Calculated properties

ordered In0.5GaAl0.5O3 [C2/c], (22-1) facet; r2SCAN meta-GGA; surface energy σ 1.2 J m-2
GePdY2 [Fm-3m]; r²SCAN+rVV10; net spin moment 0.0 Bohr magnetons per atom
tetradymite-type Bi2Se2Te; r²SCAN+rVV10; theoretical monolayer Eg,dir − Eg 0.17 eV; monolayer ionization potential 6.17 eV; vacuum level difference across the freestanding monolayer 0.00 eV; theoretical band gap shift of the free-standing single layer relative to the bulk 0.48 eV; net sheet magnetisation of a free-standing layer 0 μB per nm²
wolframite-type InNbO4, gap: HSE06; the Bethe-Salpeter equation (on r²SCAN's bands); BSE binding energy of the lowest singlet exciton 0.752 eV; first bright exciton energy above S1 104 meV; energy difference ΔE between the first non-dark singlet state and the lowest singlet state 104 meV; total oscillator strength f_tot of the first bright exciton 0.82 per nm³; oscillator strength of the first bright exciton along its strongest polarization direction 2.5 per nm³; singlet–triplet exchange splitting of the lowest exciton 110.2 meV
LaZr4S8 [R-3m]; r2SCAN meta-GGA; formation energy -2.0 eV atom⁻¹
Al5La2O24Sr6Ta3 [R-3m]; r2SCAN meta-GGA; theoretical energy gap 4.0 eV
Y2AgTe [Cmcm], (010) surface; r²SCAN+rVV10; surface energy σ 0.5 J m-2
CoPt15Se16 [Fmmm]; r2SCAN meta-GGA (remark: the magnetic order is undecided); net spin moment 0.0 Bohr magnetons per atom
Ba2Ir3O9 [I23], neutral V_O defect, O-rich growth conditions; r2SCAN meta-GGA; formation enthalpy 3.0 eV
CNb2Si [P63/mmc], (10-12) facet; r2SCAN meta-GGA; work function Φ 3.6 eV
BeCdP4Si2 [I-42m]; r²SCAN+rVV10; elastic shear modulus 56 GPa; Young's modulus E 140 GPa
Cu2SeSnTe3Zn [P1]; r²SCAN+rVV10; bulk modulus K 57 GPa